crystal, space group, system, method, theoretical widest gap near the Fermi level [eV], theoretical gap between filled and empty levels [eV]
Ga5AlAs4Sb2, Pmm2, "neutral Al-on-As antisite (site 1 of 4), 24-atom cell", HSE, 0.642, 0.000